DFT results

1. Y2CoAl4Ge2 (yttrium cobalt aluminum germanide) (I4/mmm, No. 139): r2SCAN average volume per atom 18.3 A^3/atom
2. YbMnGe (ytterbium manganese germanide) (Pnma, No. 62): r2SCAN mean interband ε″ (800–2500 nm) 20
3. Cs2Sc2PaSe6 (C2/m): r²SCAN+rVV10 m_h* along a 46 m0
4. Y2TiRh4As3 (yttrium titanium rhodium arsenide) (P-4m2, No. 115): r2SCAN number of electrons in occupied 4d states per Y atom 2.1, normalized first moment of the occupied Y 4d projected density of states about E_F -2.74 eV, number of electrons in occupied 3d states per Ti atom 2.8, normalized first moment of the occupied Ti 3d projected density of states about E_F -2.26 eV, number of electrons in occupied 4d states per Rh atom 8.3, normalized first moment of the occupied Rh 4d projected density of states about E_F -3.03 eV
5. SrMgAu2Zn2 intermetallic (P-3m1, No. 164): r2SCAN CIELAB lightness L* 84, colour parameter a* -5, CIE b* 19, chroma C* 20
6. CaFeRuB2 (calcium iron ruthenium boride) (I-4m2, No. 119): r2SCAN ⟨q_Bader⟩(Ca) 1.44 e, ⟨q_Bader⟩(Fe) 0.28 e, ⟨q_Bader⟩(Ru) -0.52 e, ⟨q_Bader⟩(B) -0.61 e
7. ScHfPt4Ga2 intermetallic (P-6m2, No. 187): r2SCAN imaginary dielectric function ε_2 (interband only) at 0.5 eV 58, imaginary dielectric function ε_2 (interband only) at 0.75 eV 38, imaginary dielectric function ε_2 (interband only) at 1 eV 18, imaginary dielectric function ε_2 (interband only) at 1.25 eV 13, imaginary dielectric function ε_2 (interband only) at 1.5 eV 15, imaginary dielectric function ε_2 (interband only) at 2 eV 14
8. Sc3HfPd4 intermetallic (R-3m, No. 166): r2SCAN number of electrons in occupied 3d states per Sc atom 1.7, normalized first moment of the occupied Sc 3d projected density of states about E_F -2.43 eV, number of electrons in occupied 5d states per Hf atom 2.9, normalized first moment of the occupied Hf 5d projected density of states about E_F -2.88 eV, number of electrons in occupied 4d states per Pd atom 9.2, normalized first moment of the occupied Pd 4d projected density of states about E_F -3.82 eV